Relaxed structures from a DFT study of B on Si's site at the C core of the 90° Shockley partial in SiC (F-43m)

They can include metastable forms and reference structures, such as a clean host or a free molecule. Learned potentials proposed many of the starting structures, and made any amorphous part.

The defect in the dipole's cell (BC288Si287, charge +1), relaxed in r2SCAN:
576
Lattice="15.0888 -15.1411 0.0158 16.9147 15.1411 -0.0209 0 0 12.3218" pbc="T T T"
C 8.443 -7.885 0.012
Si 15.609 -7.254 0.005
C 15.648 -5.362 0.006
C 20.929 -5.379 0.005
Si 22.698 -4.786 0.018
Si 6.601 -4.697 0.009
Si 17.435 -4.733 0.004
C 22.756 -2.9 0.013
C 27.838 -2.907 0.011
C 6.525 -2.806 0.005
C 12.199 -2.822 0.002
C 17.549 -2.842 0.005
Si 2.874 -2.197 0.01
Si 14.037 -2.196 0.006
C 2.614 -0.31 0.031
C 14.305 -0.312 0.01
Si 0.809 0.321 0.004
Si 16.106 0.325 0
Si 6.051 0.36 0.016
C 16.28 2.213 0.003
Si 18.078 2.844 -0.002
Si 23.533 2.756 0.036
Si 12.823 2.902 0.003
C 18.154 4.732 0.004
C 23.55 4.676 0.021
C 12.865 4.769 0.008
Si 25.353 5.328 -0.003
Si 14.627 5.381 0.005
Si 19.949 5.352 0.005
C 9.338 7.246 -0.001
C 19.967 7.249 0.003
C 14.634 7.258 0.008
Si 11.1 7.859 0.022
Si 16.399 7.889 0.001
Si 21.756 7.885 0.005
C 16.361 9.776 -0.003
C 21.731 9.786 -0.005
Si 12.825 10.362 0.008
Si 18.127 10.409 -0.007
C 18.028 12.298 -0.015
Si 14.469 12.911 -0.017
Si 10.916 0.502 0.14
C 11.076 9.728 0.051
Si 24.509 -2.285 0.159
C 25.004 -0.44 0.593
Si 8.815 0.505 1.166
C 26.551 -0.46 1.306
C 9.412 -2.733 1.448
B 23.924 0.379 1.351
C 13.049 -12.935 1.541
Si 14.814 -12.295 1.547
C 14.737 -10.406 1.546
C 20.03 -10.367 1.53
Si 11.127 -9.813 1.545
Si 16.506 -9.771 1.546
C 11.127 -7.894 1.543
C 16.493 -7.883 1.545
C 21.775 -7.879 1.538
Si 12.929 -7.256 1.546
Si 18.263 -7.249 1.544
C 12.968 -5.354 1.547
C 18.3 -5.362 1.544
C 7.551 -5.302 1.545
Si 9.368 -4.663 1.507
Si 14.774 -4.73 1.546
Si 20.076 -4.746 1.544
C 14.886 -2.835 1.55
C 20.179 -2.849 1.539
Si 26.952 -2.3 1.548
Si 11.341 -2.151 1.527
Si 16.704 -2.204 1.542
Si 21.968 -2.242 1.537
C 16.964 -0.317 1.537
C 22.386 -0.315 1.489
Si 18.793 0.312 1.508
Si 30.167 0.313 1.51
C 3.26 2.228 1.532
C 13.648 2.223 1.543
C 18.966 2.196 1.534
C 8.449 2.319 1.466
Si 26.257 2.692 1.521
Si 20.793 2.796 1.531
Si 4.982 2.903 1.516
Si 10.199 2.948 1.526
Si 15.424 2.853 1.544
C 26.234 4.643 1.528
C 15.494 4.739 1.544
C 20.85 4.698 1.547
C 10.218 4.799 1.54
Si 6.696 5.402 1.508
Si 11.986 5.386 1.546
Si 17.273 5.37 1.542
C 22.669 7.242 1.546
C 17.289 7.259 1.542
Si 13.745 7.878 1.549
Si 19.07 7.89 1.54
C 19.04 9.785 1.535
Si 15.46 10.397 1.537
Si 20.821 10.428 1.533
C 15.365 12.283 1.524
Si 17.107 12.931 1.523
C 16.881 14.821 1.518
Si 23.544 -7.291 1.55
Si 7.546 -7.236 1.555
C 23.539 -5.437 1.558
Si 25.283 -4.82 1.623
C 3.824 -2.816 1.554
Si 5.61 -2.146 1.567
C 5.336 -0.259 1.612
C 11.761 -0.298 1.591
Si 3.48 0.342 1.562
Si 13.505 0.331 1.562
C 24.345 1.969 1.597
Si 22.658 5.317 1.563
C 11.984 7.252 1.559
C 13.709 9.756 1.551
C 25.245 -2.959 1.71
C 9.094 -0.277 2.893
Si 8.602 -2.105 3.021
C 29.261 -0.333 3.009
Si 21.435 0.271 2.972
Si 27.376 0.268 2.958
Si 7.578 2.947 3.014
C 7.579 4.803 3.042
C 15.713 -12.927 3.086
Si 17.464 -12.287 3.09
C 12.046 -10.426 3.084
C 17.394 -10.403 3.086
Si 13.833 -9.784 3.084
Si 19.149 -9.762 3.08
C 8.441 -7.897 3.09
C 13.822 -7.888 3.084
C 19.131 -7.887 3.083
Si 15.608 -7.257 3.084
Si 20.893 -7.276 3.08
Si 10.235 -7.237 3.08
C 15.648 -5.365 3.084
C 20.902 -5.413 3.087
C 10.257 -5.307 3.069
Si 22.665 -4.848 3.088
Si 12.081 -4.705 3.086
Si 17.434 -4.736 3.083
Si 6.653 -4.641 3.091
C 22.667 -3.01 3.086
C 27.832 -2.888 3.098
C 12.168 -2.806 3.096
C 17.547 -2.845 3.081
C 6.647 -2.672 3.09
Si 2.866 -2.2 3.087
Si 14.028 -2.19 3.091
Si 19.337 -2.227 3.072
C 2.622 -0.308 3.085
C 14.306 -0.306 3.113
C 19.629 -0.34 3.064
Si 0.821 0.322 3.068
Si 10.866 0.348 3.092
Si 16.114 0.326 3.089
C 21.667 2.134 3.119
C 11.015 2.24 3.061
C 16.287 2.213 3.08
C 27.232 2.16 3.05
C 5.822 2.351 3.067
Si 23.533 2.688 3.137
Si 18.085 2.843 3.077
Si 29.029 2.818 3.052
Si 12.788 2.858 3.078
C 23.554 4.634 3.108
C 12.844 4.74 3.085
C 18.159 4.734 3.079
Si 25.35 5.311 3.075
Si 9.341 5.402 3.074
Si 14.616 5.366 3.083
Si 19.955 5.355 3.083
C 14.626 7.248 3.086
C 9.335 7.259 3.083
C 19.977 7.26 3.078
Si 11.101 7.857 3.102
Si 16.394 7.884 3.081
Si 21.773 7.899 3.081
C 11.079 9.719 3.129
C 16.357 9.771 3.076
C 21.763 9.823 3.073
Si 12.821 10.369 3.093
Si 18.123 10.406 3.072
C 18.023 12.295 3.063
Si 14.458 12.921 3.054
Si 6.014 0.5 3.214
Si 24.333 -2.33 3.253
C 23.702 -0.652 4.204
Si 8.107 0.51 4.25
C 22.329 -0.528 4.544
C 8.438 2.321 4.549
C 13.033 -12.939 4.616
Si 14.807 -12.302 4.624
C 14.732 -10.411 4.626
C 20.028 -10.364 4.63
Si 11.148 -9.785 4.625
Si 16.502 -9.777 4.626
C 11.138 -7.878 4.62
C 16.486 -7.889 4.626
C 21.775 -7.879 4.622
Si 12.935 -7.25 4.623
Si 18.255 -7.26 4.623
Si 23.542 -7.283 4.638
Si 7.545 -7.239 4.63
C 12.973 -5.353 4.621
C 18.283 -5.379 4.626
C 23.534 -5.422 4.645
C 7.55 -5.307 4.629
Si 20.052 -4.783 4.627
Si 9.365 -4.666 4.621
Si 14.776 -4.73 4.624
C 20.118 -2.901 4.629
C 3.807 -2.835 4.621
C 14.891 -2.84 4.624
C 9.404 -2.736 4.618
Si 21.876 -2.399 4.618
Si 26.955 -2.264 4.634
Si 16.704 -2.204 4.621
Si 5.575 -2.147 4.626
C 26.709 -0.379 4.555
C 16.961 -0.319 4.617
Si 3.418 0.333 4.644
Si 13.44 0.342 4.648
Si 18.766 0.317 4.605
Si 30.151 0.31 4.564
C 3.253 2.227 4.62
C 13.637 2.224 4.622
C 18.951 2.203 4.619
Si 15.421 2.849 4.619
Si 20.768 2.817 4.628
Si 26.343 2.801 4.619
Si 4.978 2.908 4.619
Si 10.193 2.903 4.598
C 15.492 4.736 4.622
C 20.841 4.712 4.625
C 26.273 4.7 4.616
C 10.214 4.771 4.609
Si 22.653 5.32 4.633
Si 6.697 5.399 4.594
Si 11.98 5.375 4.626
Si 17.272 5.366 4.62
C 11.982 7.245 4.637
C 22.667 7.242 4.621
C 17.288 7.255 4.619
Si 13.744 7.871 4.626
Si 19.069 7.885 4.618
C 13.71 9.748 4.625
C 19.036 9.778 4.611
Si 15.46 10.397 4.614
Si 20.815 10.419 4.61
C 15.364 12.287 4.599
Si 17.108 12.931 4.599
C 16.885 14.823 4.58
Si 25.284 -4.817 4.681
C 25.257 -2.94 4.745
Si 11.297 -2.154 4.651
C 5.163 -0.285 4.68
C 11.58 -0.268 4.695
C 24.546 2.108 4.717
Si 25.023 0.281 5.084
C 7.827 -0.285 5.961
C 10.273 -5.33 6.149
Si 8.321 -2.139 6.092
C 19.621 -0.338 6.124
C 29.362 -0.341 6.122
Si 21.457 0.276 6.121
Si 27.579 0.26 6.089
C 21.676 2.16 6.149
C 5.874 2.255 6.144
Si 29.044 2.83 6.149
Si 7.587 2.933 6.102
C 7.577 4.79 6.128
Si 9.342 5.388 6.148
C 18.028 12.297 6.143
Si 14.471 12.906 6.141
C 15.706 -12.928 6.166
Si 17.457 -12.287 6.17
C 12.051 -10.417 6.167
C 17.393 -10.399 6.167
Si 13.836 -9.779 6.168
Si 19.146 -9.747 6.163
C 8.442 -7.886 6.173
C 13.822 -7.884 6.166
C 19.134 -7.872 6.164
Si 15.606 -7.256 6.167
Si 20.902 -7.261 6.164
Si 10.241 -7.242 6.161
C 15.643 -5.364 6.167
C 20.922 -5.385 6.171
Si 22.693 -4.797 6.193
Si 6.602 -4.697 6.168
Si 12.091 -4.715 6.161
Si 17.428 -4.737 6.168
C 22.743 -2.905 6.198
C 27.839 -2.914 6.167
C 6.525 -2.806 6.164
C 12.198 -2.823 6.161
C 17.536 -2.845 6.166
Si 2.874 -2.197 6.169
Si 14.036 -2.197 6.164
Si 19.325 -2.223 6.168
C 2.614 -0.31 6.191
C 14.303 -0.313 6.164
Si 0.81 0.32 6.161
Si 16.101 0.324 6.152
Si 6.051 0.359 6.176
C 16.279 2.212 6.16
C 27.26 2.153 6.157
C 11.072 2.348 6.154
Si 18.076 2.844 6.159
Si 23.53 2.753 6.22
Si 12.823 2.901 6.162
C 18.153 4.733 6.161
C 23.549 4.672 6.18
C 12.865 4.769 6.167
Si 25.352 5.328 6.16
Si 14.627 5.38 6.164
Si 19.949 5.355 6.164
C 9.336 7.246 6.158
C 14.633 7.259 6.166
C 19.966 7.25 6.16
Si 11.098 7.857 6.178
Si 16.399 7.889 6.16
Si 21.757 7.881 6.16
C 11.073 9.729 6.204
C 16.36 9.776 6.155
C 21.732 9.784 6.152
Si 12.825 10.358 6.165
Si 18.126 10.409 6.151
Si 10.917 0.502 6.3
Si 24.519 -2.313 6.354
C 25.097 -0.489 6.844
Si 8.816 0.504 7.327
C 26.611 -0.496 7.498
C 9.412 -2.732 7.609
C 8.449 2.319 7.627
C 13.051 -12.936 7.701
Si 14.815 -12.296 7.707
C 14.737 -10.407 7.707
C 20.03 -10.369 7.691
Si 11.133 -9.802 7.709
Si 16.505 -9.773 7.707
C 11.13 -7.887 7.705
C 16.49 -7.886 7.706
C 21.774 -7.883 7.7
Si 12.93 -7.253 7.707
Si 18.259 -7.254 7.706
Si 23.544 -7.297 7.713
Si 7.546 -7.23 7.715
C 12.967 -5.352 7.708
C 18.289 -5.37 7.707
C 23.541 -5.446 7.724
C 7.551 -5.299 7.705
Si 20.061 -4.758 7.711
Si 9.369 -4.661 7.667
Si 14.771 -4.73 7.708
C 20.144 -2.871 7.707
C 3.824 -2.816 7.713
C 14.879 -2.836 7.711
Si 21.914 -2.277 7.727
Si 26.973 -2.334 7.724
Si 11.341 -2.15 7.688
Si 16.692 -2.204 7.706
Si 5.61 -2.146 7.727
C 22.172 -0.386 7.672
C 16.934 -0.317 7.695
Si 3.48 0.341 7.723
Si 13.506 0.33 7.722
Si 18.747 0.314 7.676
Si 30.177 0.312 7.67
C 3.259 2.227 7.692
C 13.648 2.222 7.703
C 18.956 2.201 7.695
Si 26.271 2.732 7.708
Si 20.784 2.815 7.706
Si 4.982 2.901 7.676
Si 10.2 2.947 7.686
Si 15.424 2.851 7.704
C 15.494 4.738 7.704
C 20.844 4.713 7.704
C 26.243 4.666 7.695
C 10.218 4.798 7.699
Si 22.653 5.33 7.721
Si 6.695 5.399 7.669
Si 11.986 5.385 7.705
Si 17.273 5.37 7.702
C 22.668 7.25 7.704
C 11.984 7.251 7.716
C 17.289 7.26 7.701
Si 13.745 7.875 7.708
Si 19.07 7.891 7.699
C 13.71 9.752 7.708
C 19.039 9.786 7.694
Si 15.461 10.395 7.696
Si 20.821 10.428 7.692
C 15.368 12.281 7.683
Si 17.109 12.929 7.682
C 16.887 14.82 7.677
Si 25.289 -4.839 7.791
C 5.335 -0.259 7.773
C 11.763 -0.298 7.751
C 24.377 2.113 7.809
C 25.265 -2.994 7.884
Si 23.914 0.244 8.057
C 9.096 -0.276 9.055
Si 27.421 0.268 9.127
C 15.714 -12.928 9.246
C 12.051 -10.421 9.245
C 17.394 -10.403 9.246
Si 13.836 -9.781 9.246
Si 19.149 -9.763 9.242
C 13.824 -7.887 9.245
C 19.131 -7.889 9.244
Si 15.607 -7.257 9.246
Si 20.893 -7.277 9.243
Si 10.238 -7.229 9.242
C 15.646 -5.366 9.246
C 20.902 -5.417 9.248
C 10.258 -5.302 9.23
Si 12.082 -4.703 9.248
Si 17.429 -4.736 9.246
C 17.534 -2.847 9.245
Si 2.867 -2.2 9.248
Si 19.32 -2.224 9.245
Si 8.603 -2.104 9.182
C 2.622 -0.309 9.247
C 19.549 -0.334 9.226
C 29.284 -0.336 9.172
Si 0.823 0.322 9.23
Si 21.337 0.274 9.197
C 11.016 2.239 9.222
C 16.284 2.213 9.243
C 27.247 2.165 9.216
C 5.822 2.35 9.228
Si 18.081 2.844 9.24
Si 29.037 2.822 9.216
Si 7.578 2.946 9.175
Si 12.789 2.857 9.239
C 12.844 4.74 9.245
C 18.158 4.736 9.241
C 7.579 4.801 9.204
Si 25.353 5.333 9.241
Si 9.341 5.399 9.236
Si 14.616 5.365 9.244
Si 19.953 5.363 9.243
C 14.626 7.247 9.247
C 9.337 7.254 9.245
C 19.976 7.265 9.239
Si 16.394 7.883 9.242
Si 21.771 7.905 9.242
C 16.357 9.771 9.237
C 21.763 9.827 9.233
Si 18.123 10.405 9.233
C 18.024 12.294 9.224
Si 14.469 12.916 9.218
Si 17.465 -12.288 9.251
C 8.443 -7.883 9.252
Si 22.667 -4.847 9.256
Si 6.654 -4.638 9.252
C 22.676 -3.019 9.254
C 27.851 -2.906 9.267
C 12.168 -2.804 9.258
C 6.647 -2.67 9.251
Si 14.026 -2.19 9.255
C 14.302 -0.306 9.278
Si 10.868 0.348 9.254
Si 16.107 0.325 9.256
C 21.656 2.16 9.26
Si 23.53 2.772 9.335
C 23.544 4.687 9.282
Si 11.104 7.85 9.265
C 11.088 9.704 9.294
Si 12.827 10.357 9.258
Si 24.355 -2.345 9.43
Si 6.014 0.499 9.375
C 23.839 -0.51 9.887
Si 8.107 0.51 10.411
C 22.312 -0.498 10.574
C 26.737 -0.379 10.702
Si 30.156 0.31 10.732
C 8.438 2.321 10.711
C 16.888 14.823 10.745
C 13.04 -12.938 10.778
Si 14.811 -12.3 10.785
C 14.734 -10.41 10.787
C 20.029 -10.364 10.791
Si 11.152 -9.778 10.785
Si 16.504 -9.775 10.787
C 11.141 -7.872 10.781
C 16.488 -7.887 10.786
C 21.777 -7.879 10.783
Si 18.258 -7.256 10.784
Si 23.545 -7.284 10.799
Si 7.545 -7.232 10.794
Si 12.937 -7.247 10.784
C 12.974 -5.351 10.783
C 18.287 -5.375 10.786
C 23.544 -5.426 10.806
C 7.55 -5.302 10.791
Si 20.059 -4.768 10.785
Si 25.298 -4.818 10.847
Si 9.366 -4.663 10.783
Si 14.776 -4.729 10.786
C 20.137 -2.892 10.783
C 3.807 -2.834 10.783
C 14.89 -2.839 10.788
C 9.405 -2.735 10.78
Si 21.903 -2.327 10.771
Si 26.962 -2.269 10.792
Si 11.298 -2.153 10.813
Si 16.702 -2.204 10.788
Si 5.576 -2.147 10.788
C 5.163 -0.284 10.842
C 16.954 -0.317 10.792
Si 3.418 0.333 10.806
Si 13.441 0.342 10.814
Si 18.757 0.318 10.777
C 3.253 2.228 10.781
C 13.636 2.225 10.785
C 18.948 2.206 10.782
Si 15.421 2.849 10.782
Si 20.767 2.826 10.78
Si 26.344 2.816 10.784
Si 4.978 2.908 10.78
Si 10.194 2.902 10.76
C 15.492 4.737 10.785
C 20.838 4.722 10.786
C 26.281 4.715 10.774
C 10.214 4.769 10.771
Si 22.645 5.343 10.803
Si 6.698 5.399 10.755
Si 11.981 5.374 10.789
Si 17.272 5.367 10.782
C 11.984 7.242 10.802
C 17.288 7.256 10.782
C 22.665 7.257 10.788
Si 13.745 7.87 10.79
Si 19.069 7.886 10.781
C 13.713 9.745 10.792
C 19.036 9.779 10.774
Si 15.461 10.397 10.778
Si 20.815 10.42 10.773
C 15.367 12.287 10.764
Si 17.11 12.931 10.763
C 25.277 -2.961 10.905
C 11.581 -0.268 10.858
C 24.56 2.15 10.878
Si 24.997 0.275 11.074
C 7.827 -0.284 12.122
Si 21.555 0.272 12.218
Si 27.561 0.269 12.238
C 15.708 -12.927 12.329
Si 17.458 -12.286 12.332
C 12.054 -10.415 12.326
C 17.394 -10.398 12.328
Si 13.837 -9.778 12.328
Si 19.147 -9.744 12.323
C 13.824 -7.883 12.327
C 19.137 -7.869 12.325
Si 20.905 -7.255 12.323
Si 10.242 -7.241 12.322
C 10.273 -5.329 12.31
Si 12.092 -4.715 12.323
Si 19.347 -2.22 12.317
Si 8.32 -2.138 12.254
C 19.674 -0.338 12.281
C 29.353 -0.338 12.286
C 21.685 2.164 12.29
C 27.272 2.159 12.307
C 5.874 2.256 12.305
C 11.071 2.348 12.316
Si 29.047 2.831 12.307
Si 7.587 2.933 12.263
C 7.578 4.791 12.289
Si 9.343 5.388 12.31
